[HSE06] interstitial O atom in the vicinity of the a-Al2O3/a-In3GaZn2O8 interface, 6.2 Å into the amorphous In3GaZn2O8 from interface 2, bonded to 1 In + 2 O at charge +2, bonded to 2 In + 1 Zn at charge -2 (remark: one site in one model; the glass itself may hold the carrier; the defect moves or rebonds away from this site; not converged with the cell's size; its depth differs with its charge; this method missed its lab check): (0/-2) charge transition level above the VBM of amorphous In3GaZn2O8 = 1.70 eV, E_c − E(0/-2), amorphous In3GaZn2O8 = 0.56 eV, (0/-2) charge transition level above the VBM of amorphous Al2O3 = 2.17 eV, E_c − E(0/-2), amorphous Al2O3 = 3.27 eV
[HSE06] interstitial O atom in the vicinity of the a-HfO2/a-In3GaZn2O8 interface, 1.0 Å into the amorphous HfO2 from interface 1, bonded to 2 Hf + 1 O + 1 Zn at charge +2, bonded to 1 Hf + 1 In + 1 Zn at charge -2 (remark: one site in one model; a metastable level; this method missed its lab check): (0/-1) charge transition level above the VBM of amorphous In3GaZn2O8 = 1.98 eV, E_c − E(0/-1), amorphous In3GaZn2O8 = 0.28 eV, (0/-1) charge transition level above the VBM of amorphous HfO2 = 2.40 eV, E_c − E(0/-1), amorphous HfO2 = 3.15 eV, (-1/-2) charge transition level above the VBM of amorphous In3GaZn2O8 = 1.22 eV, E_c − E(-1/-2), amorphous In3GaZn2O8 = 1.05 eV